First-principles data

r2SCAN+SOC predicts that ordered HgSe0.5Te0.5 (P3m1) has a formation energy of -0.24 eV atom⁻¹.